Task: estimate the r²SCAN result for Ga1 Ni16 Sr2 (space group R3m, no. 160).
Answer: formation energy -0.02 eV per atom

Task: estimate the r²SCAN+rVV10 result for Hg2 I8 Tc1 (space group C2/m, no. 12).
Answer: volume 38.5 Å³ per atom

Q: What does r²SCAN give for In4 Sc1 Zr3 (space group P4/mmm, no. 123)?
A: The net magnetic moment is 0.07 μB per atom.

Q: What does r²SCAN+rVV10 give for Ba2 Ni1 Np1 S5 (space group Cmc21, no. 36)?
A: The field gradient Vzz (Ni) is 6.31 ×10²¹ V/m², the field gradient's asymmetry (Ni) is 0.18, the quadrupole coupling size (Ni) is 24.7 MHz and the highest NQR line (Ni) is 12.4 MHz.